Simulation summary

formula & symmetry & case & method & remark & isotropic part of the ¹¹⁵In hyperfine interaction [MHz] & anisotropic ¹¹⁵In hyperfine interaction constant b (A∥ = a + 2b) [MHz] \\
\hline
bixbyite In2O3 & Ia-3 & Zr on In's site next to interstitial F, charge +1, spin 1/2, on the In site with 6 O at a mean 2.19 Å, about C1 symmetry, nucleus: In with 6 O at 2.11 to 2.24 Å, 4.62 Å from the atom with the most spin & PBEsol on HSE06 geometries & a lower, rearranged state exists; the isotropic part lacks core polarization & -46.1 & 2.48 \\
InP & - & $\mathrm{Fe_{In}}$ center, charge -1, spin 2, about D2d symmetry, nucleus: In with 4 P at 2.54 to 2.57 Å, 4.13 Å from the atom with the most spin, mean of 8 alike & DD-PBE0 on HSE06 geometries & the isotropic part lacks core polarization & 11.6 & 0.77 \\